{"formula": "CrVAsO6", "sg": "P42nm", "case": "at 300 K", "xc": "r2SCAN+U", "lattice thermal conductivity within one 100 nm grain (a) [W/(m K)]": 13, "lattice thermal conductivity within one 100 nm grain (b) [W/(m K)]": 13, "lattice thermal conductivity within one 100 nm grain (c) [W/(m K)]": 14}
{"formula": "TiOCl", "sg": "Pmmn, orthorhombic", "case": "at 300 K", "xc": "r2SCAN+U+rVV10", "lattice thermal conductivity within one 100 nm grain (a) [W/(m K)]": 8.7, "lattice thermal conductivity within one 100 nm grain (b) [W/(m K)]": 12, "lattice thermal conductivity within one 100 nm grain (c) [W/(m K)]": 0.69}
{"formula": "Al2SbAs", "sg": "I-42d", "case": "holes", "xc": "r2SCAN + spin-orbit coupling", "Seebeck coefficient at 300 K (doping 1e+18 per cm³) [μV/K]": 459, "Seebeck coefficient at 300 K (doping 1e+19 per cm³) [μV/K]": 272, "Seebeck coefficient at 300 K (doping 1e+20 per cm³) [μV/K]": 119, "Seebeck coefficient at 300 K (doping 1e+21 per cm³) [μV/K]": 42}
{"formula": "Na6WP4", "sg": "P63mc", "case": "holes", "xc": "r2SCAN + spin-orbit coupling", "remark": "The undoped crystal's own electrons and holes change the coefficient by 10 μV/K or more up to 10¹⁸ per cm³ at 900 K, and the second set's often at heavier doping and lower temperature too. Those values hang on the gap, and on giving electrons and holes the same relaxation time. r2SCAN usually makes a gap too narrow. HSE06 gives these bands a gap of 1.80 eV", "highest power factor over relaxation time (300 K) [×10¹⁰ W/(m K² s)]": 15, "highest power factor over relaxation time (600 K) [×10¹⁰ W/(m K² s)]": 22, "highest power factor over relaxation time (900 K) [×10¹⁰ W/(m K² s)]": 28}